First-principles data

Q: What does DFT-LDA give for an atomically thin sheet of InGaSeTe (No. 160) (1-layer-thick film)?
A: The hole effective mass (harmonic mean over directions) is 0.188 m0.

Task: estimate the DFT (PBEsol) result for the (010) surface of MgSi (P-1) (17.3 Å film).
Answer: surface formation energy 0.80 J/m^2